When the reaction SiH2Cl2(g) → SiH2Cl* + Cl* (dissociative adsorption) at the two atoms of the upper terrace's last dimer (bare Si and bare Si) on otherwise H-covered Si(001)-2×1 with rebonded SB steps (4.73 nm² cell) is calculated with transition-state theory on HSE06-D3(BJ)//r2SCAN+rVV10 with a CCSD(T) cluster correction (remark: r2SCAN+rVV10 missed its lab check on barriers), the log10 of the rate constant of crossing the barrier in s⁻¹ (from the adsorbed state, 800 °C) is 10.5. We ran transition-state theory on HSE06-D3(BJ)//r2SCAN+rVV10 on the etch step (*NH)SiF3 + HF(g) + H2O(g) → *NH2 + H2O(g) + SiF4(g) (HF breaking the last Si-N back bond, with H2O as the proton's relay) on (101) surface of α-cristobalite SiO2 with a single-silanol density of 4.9 nm⁻² (1.63 nm² surface cell) (remark: r2SCAN+rVV10 missed its lab check on barriers; a lower path may exist) and found that its log10 of the rate constant of crossing the barrier in s⁻¹ (from the adsorbed state, 25 °C) is -3.9, its log10 of the rate constant of crossing the barrier in s⁻¹ (from the adsorbed state, 250 °C) is 2.4 and its log10 of the rate constant of crossing the barrier in s⁻¹ (from the adsorbed state, 600 °C) is 5.7.